Simulation summary

[DFT (r2SCAN)] amorphous InGaZnO4 of low density (5.24 g/cm³), O atom (bonded to 1 In, 1 Ga and 1 Zn; 3.85 Å from the defect) at interstitial H (charge +1; as a hydroxyl; nearest metals Ga at 2.5 Å, Zn at 2.7 Å, In at 2.9 Å, Ga at 3.0 Å and In at 3.0 Å) (remark: such values missed their lab check; a learned potential made the glass): ¹⁷O quadrupolar coupling constant C_Q = 4.60 MHz, EFG tensor asymmetry = 0.69
[ωB97M-V//ωB97X-D3(BJ)] the gas-phase dissociative ionization e⁻ + IrF → Ir⁺ + F + 2 e⁻ (remark: not checked against measurements; unsure, as CCSD(T) disagrees; includes a large, rough spin-orbit shift; a ground state's spin is unsure): thermodynamic threshold energy at 0 K = 13.04 eV
[DFT (r2SCAN)] GaN, layered hexagonal, buckling suppressed by constraint, Dy dopant on 16.7% of cation sites, relaxed lattice parameters and positions (zero stress), one Ga₄₀Dy₈N₄₈ SQS, no configurational averaging (remark: the same calculation in HSE06 missed its lab check; 4f levels left out): calculated bandgap (counting any defect levels) = 1.54 eV
[a collision-limit estimate on ωB97M-V//PBE0-D3(BJ)] gas-phase reaction [W(OMe)5]2 → 2 W(OMe)5 (remark: not checked against measurements; a ground state's spin is unsure): log10(k∞,max/s⁻¹) at 200 °C = 3.7, log10(k∞,max/s⁻¹) at 300 °C = 6.8, log10(k∞,max/s⁻¹) at 400 °C = 9.0
[rev-vdW-DF2] WOI adsorbed on W(110) (remark: this method missed its lab check): adsorption energy ΔE_ads (exothermic negative) = -6.93 eV, reaction energy to form it from solid tungsten and gaseous HI, H₂O and H₂ = -2.83 eV
[r²SCAN-D4/SMD//B3LYP-D4] oxidation by aqueous HO₂⁻ of the Si–H bond in silicon modeled as a SiH₂(SiH₃)–H cluster, reactants plus 3 explicit H2O, etchant conc. 1 M, multistep oxidative route (remark: this method missed its lab check; the change with temperature is unreliable): log10 of the reaction rate per bond in 1/s from the Eyring equation at 80 °C with 1 M etchant = 5.9
[rev-vdW-DF2] Ti(C₆H₆)* on Si-terminated TiSi₂(021) (C49 phase, cell with a < c < b) (remark: this method missed its lab check): formation energy E_f with respect to solid titanium and gaseous CH₄ and H₂ = 3.71 eV
[transition-state theory on r²SCAN+rVV10] MgSiO₃ with an amorphous structure, reaction Mg-O + H2O → Mg-OH + H-O of one molecule with one Mg-O bond, one typical site: 1.99 Å bond, attacked Mg with 5 O neighbors, leaving O with 1 Si and 2 Mg neighbors, angles to the bond 121° and 145° (remark: not checked against measurements; a learned potential made the glass; other bonds change too; the search is unsure in glasses with a metal; rough, as the saddle's unstable mode wasn't resolved; the attacked bond doesn't fully break; the product is barely a minimum; no tunnelling or back reaction): base-10 logarithm of the per-bond reaction rate in s⁻¹ under equilibrium with the gas phase (p = 1 bar, T = 400 °C) = 0.7, base-10 logarithm of the per-bond reaction rate in s⁻¹ under equilibrium with the gas phase (p = 1 bar, T = 900 °C) = 2.5
[LDA on r²SCAN+rVV10 geometries] shorted MIM capacitor with a wurtzite AlN(0001) layer and LaNiO₃(001) electrodes (NiO₂ termination), 8 cation planes thick, cubic perovskite LaNiO3 strained to fit the film, single domain (remark: the same calculation in HSE06 missed its lab check; an electrode reconstructed; an interface reacted; sensitive to spin): EC − EF at the interface that the polarisation points away from = 2.95 eV, electron Schottky barrier height with polarization pointing toward the interface = 3.11 eV, Φp (P pointing away from the interface) = 1.38 eV, hole barrier height for polarization directed toward the interface = 1.21 eV
[rev-vdW-DF2] β-Si3N4(0001) with 6.0 NH2 and 6.0 NH per nm², band of the umbrella of CH3 bonded to N (4 modes per cell) at the reacting site after the step N-H* + HfCp(NMe2)3 → N-Hf(C5H5)(NMe2)2* + HNMe2, 1.5 nm² cell (remark: not checked against measurements; the product may have lower forms): integrated IR absorption intensity per cell, polarised along the surface normal = 0.7 km/mol
[rev-vdW-DF2 on r²SCAN+rVV10 geometries] Si₂₇C₁₈O₄₅H₅₄ model of porous organosilicate glass (SiCOH) with two methyls for every three silicon atoms, one Ar atom, most favorable site in one cell, center to nearest glass atom 2.91 Å before insertion, shortest contact after insertion 3.00 Å for Ar–H (remark: not checked against measurements; the glass is a bond-switching model): solution energy (relative to the free gas, negative if bound) = -0.20 eV
[HISS] silicon vacancy close to the Si(110)/SiO₂ interface, 4.7 Å into the Si from interface 1, Si coordination 4 (remark: one site in one model; shallow levels aren't counted; a nearby site is lower; a lower state of another sort isn't counted): most stable defect charge state with the Fermi energy at the top of the silicon valence band = 1 e, stable charge state with the Fermi level at the conduction band minimum of Si = -2 e